Computed values

Within ωB97M-V//r2SCAN+rVV10, the reaction O-SiMe3* + AlMe2(OiPr) → O-AlMe(OiPr)* + SiMe4 (inhibitor's displacement; following O-H* + SiMe3(NMe2) → O-SiMe3* + HNMe2; the grafted Si is bonded to one O of the surface) on silanol-terminated SiO2(101) in the α-cristobalite structure, α_OH = 4.9 OH/nm² (single silanols only) (1.63 nm² slab cell) (remark: not checked against measurements; a higher saddle may lie on the way) is found to have an activation barrier from the adsorbed state of 1.93 eV, a ΔE‡ measured from the infinitely separated reactants of 0.38 eV and an E_a,rev (from adsorbed products) of 2.12 eV.